According to PBEsol, Pb2CuTeO6 (I4/m, tetragonal) (-1% equibiaxial strain in (001)) has a net magnetic moment μ of 0.1 μB/atom.
At the PBEsol level, CeNi2As2 (I4/mmm, tetragonal) (remark: doubtful) shows a net magnetic moment μ of 0.1 μB/atom.
At the LDA level, Gd2O2Te (gadolinium oxytelluride) (I4/mmm, tetragonal) shows a net magnetic moment μ of 2.8 μB/atom.
At the PBEsol level, CoCu2Al2 (R3m, rhombohedral) (+2% equibiaxial strain in (0001)) shows a net magnetic moment μ of 0.2 μB/atom.